Calculated properties

With HSE06 on r²SCAN geometries, we obtain for a Zn atom (bonded to 4 O; 3.72 Å from the defect) at interstitial H (charge -1; as a hydroxyl; nearest metals Zn at 2.4 Å, Ga at 2.5 Å, Ga at 2.5 Å, In at 2.7 Å and Zn at 3.2 Å) in glassy InGaZnO₄ (remark: such values missed their lab check; a learned potential made the glass; metals trap two of the electrons, and in HSE06 such forms are almost never as stable as charge +1; includes a lasting rearrangement of the glass) a C_Q (e²qQ/h) of ⁶⁷Zn of 16.7 MHz.
Calculations on tetrakis(dimethylamido)hafnium adsorbed on a full inhibitor layer of (dimethylamino)trimethylsilane (bound by SiMe3(NMe2) + H* → SiC3H9* + C2H7N; 2.5 per nm²), less one molecule per cell, on amorphous HfO2 with 6.7 OH per nm² (1.19 nm² cell) with transition-state theory on rev-vdW-DF2//r²SCAN+rVV10 (remark: not checked against measurements; one patch of a glass that a learned potential made; with estimated vibrations) yield an Arrhenius desorption activation energy of the intact molecule at 250 °C of 0.79 eV, a log10 of the molecular desorption rate constant in s⁻¹ at 150 °C of 9.7, a log10 of the molecular desorption rate constant in s⁻¹ at 250 °C of 11.5 and a log10 of the molecular desorption rate constant in s⁻¹ at 350 °C of 12.7.
With RPBE, we obtain for the Σ53 (720)[001] symmetric tilt grain boundary in fcc Cu (remark: not checked against measurements) a work of separation of 1.93 J m-2.
With GGA-PBEsol, we obtain for the band of the symmetric Mo-O stretch of O bonded to Mo (one mode per cell) at the reacting site after the step Si-H* + MoO2Cl2 → Si-MoO2Cl* + HCl on 4H-SiC(0001), with one H on each top Si atom (1.0 nm² cell) (remark: the product may have lower forms) a harmonic vibrational frequency of 1012 cm-1.
Calculations on formation of cyclo[C(C)CCCHCHCH]* and H* from cyclo[C(C)CCHCHCHCH]* on the Ru(101̄5) facet with rev-vdW-DF2 (remark: not checked against measurements) yield a reaction energy E_rxn, non-interacting separate adsorbates of 0.36 eV.
With optB88-vdW//r²SCAN+rVV10, we obtain for the reaction Hhfac → hfac* + H* (by O-H scission, opening one of the surface's Si-O bonds; Hhfac = hexafluoroacetylacetone (enol)) on a-SiO₂ slab with 4.1 surface OH per nm² (1.45 nm² supercell) (remark: r2SCAN+rVV10 missed its lab check on barriers; one patch of a glass that a learned potential made; the slab has a lower form) a ΔE‡ (from the adsorbed state) of 1.11 eV and an E_TS relative to the separated reactants of 0.04 eV.
With r²SCAN+rVV10, we obtain for the removal of one surface atom as SiF(g) on Si(111) with top-site Cl termination (one Cl per top Si atom) and 2.6 F per nm² substituted for Cl (1.15 nm² surface cell) (remark: not checked against measurements; an upper bound) a ΔE_removal at the most favorable site found, with any ligands drawn from the surface of 6.22 eV.
Calculations on the decomposition of chemisorbed or physisorbed CH₃CHC to surface-bound CH₂CHC and H on Ni/Si-terminated NiSi(111) with harmonic transition-state theory on rev-vdW-DF2 (remark: this method missed its lab check on barriers) yield a log10 of the forward rate constant in s⁻¹ at 200 °C of 1.5, a log10 of the forward rate constant in s⁻¹ at 300 °C of 3.5, a log10 of the forward rate constant in s⁻¹ at 400 °C of 5.0 and a log10 of the reverse reaction rate per site in s⁻¹ at unit coverages and 300 °C of 2.7.
With PBEsol ΔSCF on r²SCAN+rVV10 geometries, we obtain for a C atom (in C2H6N; bonded to 3 H and N, and to La of the surface) of the adsorbed product of the step SiMe3(NMe2) → SiMe3* + NMe2* on pristine (0001) facet of hexagonal-phase La₂O₃ (θ = 0.83 nm⁻²) (remark: not checked against measurements; the product may have lower forms; a little less sure, as it converged slowly) a shift in carbon 1s binding energy from its value for C bonded to 3 H and one N in N,N-dimethyltrimethylsilylamine vapour of -0.90 eV.
Calculations on P on Al's site in θ-CuAl2 (space group I4/mcm) with GGA-PBEsol (remark: not checked against measurements) yield a lowest eigenvalue of the elastic dipole tensor (positive for lattice expansion) of -3.6 eV, a second-largest principal component of the elastic dipole tensor (positive if the defect expands the lattice) of -2.4 eV and a highest principal component of the elastic dipole tensor, P_max (positive for expansion of the host) of 1.1 eV.
With transition-state theory on rev-vdW-DF2//r²SCAN+rVV10, we obtain for the reaction Hf(MeCp)2Me(OMe) → C14H19HfO* + H* (by C-H scission; Hf(MeCp)2Me(OMe) = methoxo(methyl)bis(methylcyclopentadienyl)hafnium) at a full inhibitor layer of butanal (bound by butanal → C4H7O* + ½ H2; 4.0 per nm²) on clean tungsten (110) surface (lateral cell area 1.48 nm², under 10 Pa of gas) (remark: not checked against measurements; a product has no bond to the surface, and might desorb; assumes that the H is carried off; with estimated vibrations) a log10(r_net / s⁻¹) per site at 150 °C, competing reactions neglected of -18.3, a log10(r_net / s⁻¹) per site at 250 °C, competing reactions neglected of -15.6 and a log10(r_net / s⁻¹) per site at 350 °C, competing reactions neglected of -13.8.
Calculations on an O atom (neighbours Zn at 1.89 Å (which has 3 O), Zn at 2.00 Å (4 O), In at 2.11 Å (5 O), In at 2.26 Å (6 O); 2.7 Å from the defect) at an O vacancy holding one H (charge +1; as H on metal; the missing O was bonded to 2 In and 2 Zn; nearest metals Zn at 2.0 Å, In at 2.2 Å, In at 2.2 Å, Zn at 2.5 Å and Zn at 3.5 Å) in amorphous In-Ga-Zn oxide (In:Ga:Zn = 2:1:1) with LAK ΔSCF on r²SCAN geometries (remark: not checked against measurements; a learned potential made the glass; without the cell's charged background, about 0.2 eV higher per unit of positive charge) yield an O 1s core-level binding energy shift relative to the O average in the defect-free film of 0.76 eV.
With ωB97M-V//ωB97X-D3(BJ), we obtain for the gas-phase dissociation HfCp2Br2⁻ → HfCp2Br + Br⁻ (remark: not checked against measurements) an energy of dissociation at 0 K of 1.50 eV.
With RPBE//rev-vdW-DF2, we obtain for AlCl₂F adsorbed on IrAl(110) exposing both Al and Ir atoms (remark: the same calculation in rev-vdW-DF2 missed its lab check) an E_ads (negative if bound) of -1.31 eV and a formation energy relative to Al(s), HCl(g), HF(g) and H₂(g) of -4.42 eV.
With GGA-PBEsol, we obtain for wurtzite AlN with Li on 8.33% of the cation sites and Ti on 16.7% of the cation sites (stress-free, one quasi-random Al36Ti8Li4N48 cell) (remark: not checked against measurements) an a-axis length of 3.165 Å and a c-axis lattice parameter of 4.956 Å.
With r²SCAN+rVV10, we obtain for a Si atom (in SiH; bonded to H, and to 3 Rh of the surface; one of 2 alike) of reacted Si2H6 (split into H2Si2 (on Rh) and 4 × H (on Rh)) on bare Rh(111) (coverage 1.01 per nm²) (remark: other products may be lower) an internuclear distance of the silicon-hydrogen bond of 1.49 Å, a distance from Si to the nearest surface Rh atom of 2.25 Å, a maximum bond length r_max(Si–Rh_surf) of 2.31 Å and a vertical distance above the highest heavy atom of the adsorbate-free surface of 1.8 Å.